crystal, system, functional, weight of Sb-centered 5p orbitals in the relaxed anion's excess-electron orbital [%], weight of Cl-centered 3p orbitals in the relaxed anion's excess-electron orbital [%], weight of N-centered 2p orbitals in the relaxed anion's excess-electron orbital [%], √⟨r²⟩ of the excess-electron orbital at the anion's equilibrium structure [Å]
gaseous SbCl2(NEt2), name: dichloro(diethylamido)antimony, ωB97M-V//ωB97X-D3(BJ), 75, 11, 9, 2.0